We ran HSE on interstitial Se in Ca2Bi2Se5 [P-3m1] and found that its trap level E_t − E_v (+2/0) is 0.43 eV and its trap depth E_c − E_t (+2/0) is 1.01 eV.

We ran r²SCAN on the (0001) surface plane of ζ′-Ag2Ga (terminated by Ag3Ga over Ag3Ga2 and, on the other side, terminated by Ag3Ga2 over Ag3Ga) and found that its average surface energy of the two slab faces is 0.91 J/m² and its mean tensile surface stress averaged over in-plane directions is 0.9 N/m.

We ran r2SCAN with HSE06 band edges on a S vacancy in Zn2TeS [Cm] (Wyckoff position 2a (0.92, 0, 0.28)) (remark: further charges may be stable) and found that its trap level E_t − E_v (+2/0) is 0.86 eV, its trap depth E_c − E_t (+2/0) is 1.24 eV, its trap level E_t − E_v (0/−2) is 1.48 eV and its trap depth E_c − E_t (0/−2) is 0.62 eV.

When the (10-10) surface plane of Sn3Te2Se [P-3m1] (terminated by half a layer of SnSe over SnTe) is calculated with r2SCAN+rVV10, the E_surf is 0.4 J/m².

We ran r2SCAN with HSE06 band edges on a P substitutional on Si in Ca2SiB2O7 [P-421m] and found that its N_unpaired (q = +1) is 0.00, its N_unpaired (q = -1) is 0.00, its N_unpaired (q = -2) is 1 and its N_unpaired (q = -3) is 0.00.

When the (101) surface of MnPO4 [Pnma] (ending in 2 O over O, from the bulk band edges) is calculated with r2SCAN+U, the ionization potential (IP) is 8.1 eV.

We ran r²SCAN on the (001) surface plane of LaYMn4Ge4 [P4/mmm] (terminated by Ge over 2 Mn and, on the other side, terminated by La over Ge) and found that its average surface energy of the two slab faces is 1.46 J/m² and its mean tensile surface stress averaged over in-plane directions is 0.4 N/m.

We ran r2SCAN with HSE06 band edges on an In substitutional on Zn in 8H-ZnS (Wyckoff 2b, x = 1/3, y = 2/3, z = 0.75, at the chemical potential limit most favourable to the defect) (remark: further charges may be stable) and found that its E_form at the VBM (q = +1) is -1.52 eV and its E_form at the VBM (q = -1) is 4.64 eV.

We ran HSE on a N substitutional on O in Rh2O3 [Pbcn] (Wyckoff 8d, x = 0.15, y = 0.11, z = 0.39) and found that its trap level E_t − E_v (+1/0) is 0.13 eV, its donor ionization energy (+1/0) is 2.41 eV, its acceptor ionization energy (0/−1) is 0.72 eV and its trap depth E_c − E_t (0/−1) is 1.82 eV.

When an Al substitutional on Ge in B20 RuGe is calculated with r2SCAN with HSE06 band edges, the acceptor ionization energy (0/−1) is 0.01 eV and the trap depth E_c − E_t (0/−1) is 0.60 eV.

When vanadium (V, which isn't a vacancy) on Si's site in 4H-SiC [P63mc] is calculated with r²SCAN, the trap level E_t − E_v (+1/0) is 0.99 eV and the acceptor ionization energy (0/−1) is 1.76 eV.

When the (110) surface plane of Y3Si2O8Cl [Pnma] (terminated by 2 O (out of O3Cl) over OCl (out of O3Cl) and O, from the bulk band edges) is calculated with r²SCAN, the ionization potential (IP) is 7.7 eV.

When the (110) surface plane of Zn2SiO5 [Imm2] (terminated by half a layer of O over ZnO, from the bulk band edges) is calculated with HSE, the CBM depth below vacuum is 3.3 eV.

When a dilute Pt impurity in ZrCu2Zn [Fm-3m] is calculated with r²SCAN (remark: it replaces Cu; with a chemical potential of -0.11 eV for the replaced atom), the solution energy E_sol (elemental solute reference) is -1.31 eV.

When S on As's site next to a vacancy of Ga in zinc-blende GaAs [F-43m] is calculated with r²SCAN (remark: v_Ga can rearrange into a lower defect), the pairing energy (isolated defects minus complex) for S_As• + V_Ga′ → (S_As-V_Ga)× is 0.94 eV, the pairing energy (isolated defects minus complex) for S_As• + V_Ga′′ → (S_As-V_Ga)′ is 1.19 eV and the pairing energy (isolated defects minus complex) for S_As• + V_Ga′′′ → (S_As-V_Ga)′′ is 1.39 eV.

We ran r²SCAN on the (101) surface of NaGdO2 [I41/amd] (ending in Na over O) and found that its unoccupied surface-state position below the conduction band edge is 0.67 eV and its average surface stress (f_xx + f_yy)/2 (positive in tension) is 0.2 N/m.

We ran r²SCAN on the (10-10) surface plane of La6NiGa2 [P-62m] (terminated by La over Ga) and found that its E_surf is 0.9 J/m².

When Te on Al's site in CuAlTe2 [I-42d] is calculated with HSE, the trap level E_t − E_v (+1/0) is 0.46 eV, the donor ionization energy (+1/0) is 1.80 eV, the acceptor ionization energy (0/−1) is 0.87 eV, the trap depth E_c − E_t (0/−1) is 1.39 eV, the trap level E_t − E_v (−1/−2) is 1.48 eV and the trap depth E_c − E_t (−1/−2) is 0.78 eV.

We ran r²SCAN on the (110) surface of Co4Al3Si [P4/mmm] (ending in Co4Al3Si over Co4Al3Si) and found that its surface relaxation Δz of the outer Al atoms (relative to the slab center, outward positive) is 0.08 angstrom and its surface relaxation Δz of the outer Si atoms (relative to the slab center, outward positive) is 0.10 angstrom.

When the (001) surface plane of iridarsenite (IrAs2) (terminated by As over As and Ir) is calculated with r²SCAN, the surface relaxation Δz of the outer As atoms (relative to the slab center, outward positive) is -0.27 angstrom.

We ran r²SCAN on a neutral O vacancy in InOF [Fddd] (oxygen-rich environment) and found that its unrelaxed defect formation energy is 4.57 eV and its total magnetic moment change ΔM is 0.0 Bohr magnetons.

When the (10-14) surface plane of Ba2CaPt7B2 [R-3m] (terminated by Ba over B) is calculated with r²SCAN, the E_surf is 1.1 J/m².

We ran DD-RSH-CAM on a Sn substitutional on Ti in Pb2ZrTiO6 [R3m] and found that its trap level E_t − E_v (+1/0) is 0.21 eV and its donor ionization energy (+1/0) is 4.15 eV.

We ran r2SCAN+rVV10 with HSE06 band edges on Sb vacancy in CdGaSbS [R3m] (remark: further charges may be stable) and found that its ZPL (e⁻ capture at q = +1) is 0.55 eV, its relaxation energy E_rel (electron capture, initial charge +1) is 0.57 eV, its mean phonon energy of the q → q − 1 electron-capture transition with q = +1 is 11 meV, its lower limit of the Huang-Rhys parameter for electron capture at q = +1 is 50.4 and its classical energy barrier to non-radiative electron capture by the defect in charge state +1 is 0.00 eV.

When a Te-on-S antisite defect in Ag2Ga2TeS3 [C2] (4c site (0.25, 0.71, 0.7), most favorable growth conditions for this defect) is calculated with r2SCAN with HSE06 band edges, the energy of defect formation with the Fermi level at the gap centre is 0.18 eV.

We ran r2SCAN with HSE06 band edges on Sb vacancy in Ti2FePtSb2 [I-42d] and found that its ZPL (e⁻ capture at q = -1) is 0.80 eV, its relaxation energy E_rel (electron capture, initial charge -1) is 0.12 eV, its emission maximum assuming radiative electron capture by a center of charge -1 is 0.68 eV and its luminescence band width at 300 K for capture of an electron by the defect with charge -1 is 0.19 eV.

When a N substitutional on O in MgO [Fm-3m] is calculated with r2SCAN with HSE06 band edges, the trap level E_t − E_v (+2/+1) is 0.37 eV, the trap depth E_c − E_t (+2/+1) is 6.17 eV, the trap level E_t − E_v (+1/0) is 1.25 eV, the donor ionization energy (+1/0) is 5.30 eV, the acceptor ionization energy (0/−1) is 2.63 eV and the trap depth E_c − E_t (0/−1) is 3.91 eV.

When a Ni substitutional on Bi in sillenite Bi12SiO20 is calculated with r2SCAN with HSE06 band edges, the trap level E_t − E_v (+1/0) is 0.22 eV, the donor ionization energy (+1/0) is 3.39 eV, the acceptor ionization energy (0/−1) is 1.19 eV, the trap depth E_c − E_t (0/−1) is 2.42 eV, the trap level E_t − E_v (−1/−2) is 2.92 eV and the trap depth E_c − E_t (−1/−2) is 0.69 eV.

When a statistically disordered mixed crystal of Sc0.5Y0.5B12 [Fm-3m] is calculated with r²SCAN, the V/N is 8 Å³ per atom.

We ran HSE on the (10-10) surface plane of RbNiBr3 [P63/mmc] (terminated by RbBr over 2 Br, from the bulk band edges) and found that its CBM depth below vacuum is 2.7 eV.

We ran r²SCAN on the (101) surface plane of La2NiGa10 [I4/mmm] (terminated by Ga over Ni and, on the other side, terminated by La over Ga) and found that its average surface energy of the two slab faces is 0.96 J/m² and its mean tensile surface stress averaged over in-plane directions is 1.5 N/m.

When an interstitial H atom in B2CS [I-42d] is calculated with HSE, the trap level E_t − E_v (+1/−1) is 1.46 eV and the trap depth E_c − E_t (+1/−1) is 0.76 eV.